crystal	system	method	remark	lower limit of log₁₀[r_uptake(bare Si)/r_uptake(Al2O3)] at 600 °C	upper limit on the base-10 logarithm of the ratio of precursor uptake rates on bare silicon versus Al2O3 at 600 °C
bare Si(100)-p(2x2) slab with buckled dimers compared with an amorphous Al2O3 slab terminated by 7.2 OH per nm²	initial uptake of methylsilane with no inhibitor, precursor pressure of 10 Pa	transition-state theory on r²SCAN+rVV10 (no better than guessing on published processes)	this method missed its lab check on sticking probabilities; first steps on ideal surfaces, not a film's selectivity; one patch of a glass that a learned potential made; the limits are for a further step that takes 1 s or no time; the slab has a lower form; this approach missed its lab check on selectivity; uptake on Al2O3 may be too high; uptake on bare Si may be too low	3.2	4.2